With PBEsol, we obtain for PtCoRhTa in Pmmm ([001] axis strained by +1%, remaining dimensions unchanged) a local orbital moment on the most magnetic species of 0.001 μB, a strain energy E_s of 1.677 meV atom⁻¹ and an axial stress under uniaxial loading (tensile positive) of 4.173 GPa.